{"compound": "bare β-Si3N4(0001)", "system": "reaction Ti(NMe2)3* → Ti(NMe2)2* + NMe2* (further dissociation; following Ti(NMe2)4 → Ti(NMe2)3* + NMe2*; the grafted Ti is bonded to three N of the surface), 1.50 nm² cell", "method": "r²SCAN+rVV10", "remark": "the saddle may be that of another motion", "computed thin-slab band gap with surface states for the activated complex [eV]": 1.08}
{"compound": "hydroxylated α-cristobalite SiO₂(101) (single silanols, 4.9 OH/nm²)", "system": "reaction O-H* + O-SiH2(NEt2)* → (O)2SiH2* + HNEt2 (later ligand exchange; following O-H* + SiH2(NEt2)2 → O-SiH2(NEt2)* + HNEt2; the grafted Si is bonded to one O of the surface), simulation cell of area 1.63 nm²", "method": "r²SCAN+rVV10", "computed band gap of the thin slab before the reaction step (surface states included) [eV]": 5.18, "computed thin-slab band gap including surface states after the reaction and removal of any gaseous product [eV]": 6.56}